DFT results

We ran r2SCAN meta-GGA on Co₃Ni₂O₈ (C2/m, #12) and found that its B0 is 183 GPa.